Simulation summary

Task: estimate the HSE06 on r²SCAN geometries result for an O atom (of a hydroxyl; neighbours Ga at 1.89 Å (which has 5 O); H at 0.963 Å; 0.96 Å from the defect) at interstitial H (charge -1; as a hydroxyl; nearest metals Ga at 2.4 Å, Zn at 2.7 Å, Ga at 2.8 Å, Ga at 3.0 Å and Ga at 3.0 Å) in a-GaZnO (Ga:Zn = 2:1) (remark: such values missed their lab check; a learned potential made the glass; metals trap two of the electrons).
Answer: quadrupole coupling C_Q of ¹⁷O -7.56 MHz and field-gradient asymmetry η 0.61

Q: What does r2SCAN meta-GGA give for an O atom (bonded to 1 In and 2 Ga; 2.84 Å from the defect) at interstitial H (charge -1; as a hydroxyl; nearest metals Ga at 2.4 Å, Ga at 2.7 Å, In at 2.8 Å, In at 3.0 Å and Ga at 3.1 Å) in non-crystalline In–Ga–Zn oxide with [In]:[Ga]:[Zn] = 1:4:1 (remark: such values missed their lab check; a learned potential made the glass; metals trap two of the electrons, and in HSE06 such forms are almost never as stable as charge +1)?
A: The quadrupole coupling C_Q of ¹⁷O is 4.15 MHz and the field-gradient asymmetry η is 0.23.

Q: What does HSE06 on r²SCAN geometries give for an O atom (bonded to 1 In and 3 Zn; 3.28 Å from the defect) at interstitial H (charge +1; as a hydroxyl; nearest metals Zn at 2.3 Å, Zn at 2.4 Å, Ga at 2.8 Å, Zn at 3.1 Å and Ga at 3.2 Å) in amorphous In-Ga-Zn oxide (In:Ga:Zn = 1:1:2) (remark: such values missed their lab check; a learned potential made the glass)?
A: The quadrupole coupling C_Q of ¹⁷O is -2.71 MHz.

Q: What does r2SCAN meta-GGA give for an O atom (bonded to 1 Ga and 2 Zn at 1.83 to 2.02 Å) in amorphous In-Ga-Zn oxide (In:Ga:Zn = 1:3:6) (defect-free, quenched sample 6) (remark: such values missed their lab check; a learned potential made the glass)?
A: The quadrupole coupling C_Q of ¹⁷O is 4.99 MHz and the field-gradient asymmetry η is 0.74.

Q: What does HSE06 on r²SCAN geometries give for an O atom (bonded to 2 In and 3 Zn; 3.18 Å from the defect) at an O vacancy with one H 2.2 Å away (charge -1; as H on metal; the missing O was bonded to 2 In and 1 Zn; the metals nearest to the vacant site are In at 1.6 Å, In at 1.8 Å, Zn at 2.3 Å, In at 3.2 Å and In at 3.3 Å) in a-InZnO (In:Zn = 1:1) (remark: such values missed their lab check; a learned potential made the glass; the structure isn't a minimum in HSE06; it may ionize in a larger cell; metals trap two of the electrons, and in HSE06 such forms are almost never as stable as charge +1)?
A: The quadrupole coupling C_Q of ¹⁷O is -1.98 MHz.

Q: What does HSE06 on r²SCAN geometries give for an O atom (bonded to 2 Ga and 1 Zn; 3.24 Å from the defect) at an O vacancy holding one H (charge -1; as H on metal; the missing O was bonded to 2 Ga and 1 Zn; nearest metals Ga at 1.4 Å, Ga at 2.1 Å, Zn at 2.6 Å, Ga at 2.9 Å and Ga at 3.1 Å) in non-crystalline In–Ga–Zn oxide with [In]:[Ga]:[Zn] = 1:2:1 (remark: such values missed their lab check; a learned potential made the glass; it may ionize in a larger cell; metals trap two of the electrons, and in HSE06 such forms are almost never as stable as charge +1)?
A: The quadrupole coupling C_Q of ¹⁷O is 5.48 MHz.

Q: What does HSE06 on r²SCAN geometries give for an O atom (bonded to 2 In and 2 Ga; 2.63 Å from the defect) at an O vacancy holding one H (charge -1; as H on metal; the missing O was bonded to 2 In and 2 Ga; nearest metals Ga at 1.8 Å, In at 2.4 Å, Ga at 2.5 Å, In at 3.1 Å and In at 3.3 Å) in non-crystalline In–Ga–Zn oxide with [In]:[Ga]:[Zn] = 2:3:1 (remark: such values missed their lab check; a learned potential made the glass; it may ionize in a larger cell; metals trap two of the electrons, and in HSE06 such forms are almost never as stable as charge +1)?
A: The quadrupole coupling C_Q of ¹⁷O is -2.76 MHz.

Task: estimate the LAK on r²SCAN geometries result for an O atom (bonded to 4 Zn; 3.05 Å from the defect) at an O vacancy (charge 0; the missing O was bonded to 1 In and 3 Zn; nearest metals Zn at 1.6 Å, Zn at 1.8 Å, Zn at 1.8 Å, In at 2.6 Å and Zn at 3.1 Å) in a-InZnO (In:Zn = 1:3) (remark: such values missed their lab check; a learned potential made the glass).
Answer: quadrupole coupling C_Q of ¹⁷O -2.10 MHz

Q: What does LAK on r²SCAN geometries give for an O atom (bonded to 2 Ga and 2 Zn; 3.55 Å from the defect) at an O vacancy (charge 0; the missing O was bonded to 4 Zn; nearest metals Zn at 1.4 Å, Zn at 1.4 Å, Zn at 1.7 Å, Zn at 3.1 Å and Zn at 3.4 Å) in a-GaZnO (Ga:Zn = 1:2) (remark: such values missed their lab check; a learned potential made the glass)?
A: The quadrupole coupling C_Q of ¹⁷O is -3.48 MHz.

Q: What does LAK on r²SCAN geometries give for an O atom (bonded to 4 In; 3.60 Å from the defect) at an O vacancy holding one H (charge +1; as H on metal; the missing O was bonded to 4 In; nearest metals In at 1.9 Å, In at 2.4 Å, In at 2.4 Å, In at 2.8 Å and Zn at 3.5 Å) in amorphous In-Zn oxide (In:Zn = 2:1) (remark: such values missed their lab check; a learned potential made the glass)?
A: The quadrupole coupling C_Q of ¹⁷O is -2.67 MHz.

Q: What does HSE06 on r²SCAN geometries give for an O atom (bonded to 3 In at 2.02 to 2.11 Å) in non-crystalline In–Ga–Zn oxide with [In]:[Ga]:[Zn] = 10:1:1 (pristine structure from quench run 6) (remark: such values missed their lab check; a learned potential made the glass)?
A: The quadrupole coupling C_Q of ¹⁷O is 4.31 MHz.

Q: What does HSE06 on r²SCAN geometries give for an O atom (bonded to 1 In and 2 Ga; 3.58 Å from the defect) at an O vacancy holding one H (charge +1; as H on metal; the missing O was bonded to 1 In and 2 Ga; nearest metals Ga at 1.9 Å, Ga at 2.1 Å, In at 2.2 Å, Ga at 3.6 Å and Ga at 3.6 Å) in a-InGaO (In:Ga = 1:5) (remark: such values missed their lab check; a learned potential made the glass)?
A: The quadrupole coupling C_Q of ¹⁷O is 6.35 MHz.

Task: estimate the r2SCAN meta-GGA result for an O atom (bonded to 3 In at 2.08 to 2.18 Å) in a-InGaO (In:Ga = 2:1) (pristine structure from quench run 7) (remark: such values missed their lab check; a learned potential made the glass).
Answer: quadrupole coupling C_Q of ¹⁷O 2.47 MHz and field-gradient asymmetry η 0.88

Q: What does HSE06 on r²SCAN geometries give for an O atom (bonded to 1 In, 1 Ga and 2 Zn at 1.87 to 2.24 Å) in amorphous InGaZnO4 generated with a cooling rate of 3 K/ps (pristine structure from quench run 6) (remark: such values missed their lab check; a learned potential made the glass)?
A: The quadrupole coupling C_Q of ¹⁷O is -2.89 MHz.

Task: estimate the r2SCAN meta-GGA result for an O atom (bonded to 2 In and 1 Ga; 3.36 Å from the defect) at an O vacancy (charge 0; the missing O was bonded to 3 In and 1 Ga; nearest metals In at 1.6 Å, In at 2.0 Å, Ga at 2.4 Å, In at 2.4 Å and In at 3.7 Å) in a-InGaO (In:Ga = 1:1) (remark: such values missed their lab check; a learned potential made the glass).
Answer: quadrupole coupling C_Q of ¹⁷O 4.92 MHz and field-gradient asymmetry η 0.19

Task: estimate the HSE06 on r²SCAN geometries result for an O atom (bonded to 2 In and 1 Ga; 2.93 Å from the defect) at interstitial H (charge +1; as a hydroxyl; nearest metals In at 2.6 Å, In at 2.7 Å, In at 2.7 Å, In at 3.0 Å and In at 3.1 Å) in non-crystalline In–Ga–Zn oxide with [In]:[Ga]:[Zn] = 4:1:1 (remark: such values missed their lab check; a learned potential made the glass).
Answer: quadrupole coupling C_Q of ¹⁷O 5.91 MHz